First-principles data

tetragonal AgAu5Zn [P4/mmm]; r2SCAN; DOS at EF with SOC 0.30 per eV per atom
cubic ScPtZnIn [F-43m]; r2SCAN; per-atom electron population of the occupied In(5s) states 1.3; centre of gravity of the occupied In 5s states with respect to the Fermi energy -6.62 eV; per-atom electron population of the occupied In(5p) states 2.9; centre of gravity of the occupied In 5p states with respect to the Fermi energy -3.41 eV